Computed values

a mean-field microkinetic model on r2SCAN+rVV10//rev-vdW-DF2 (worse than guessing on published processes) run on Ru(acac)3/H2 thermal ALD process for Ru on Ru(0001), doses: 10 Pa for 2 s then 100 Pa for 10 s, with 5 s purges, acac: acetylacetonate (remark: this model missed its lab check; the model has no sink for the precursor's carbon, so any that stays limits growth; self-limited growth) finished: net Ru GPC at 300 °C = 0.94 atoms/nm², net Ru GPC at 400 °C = 1.0 atoms/nm²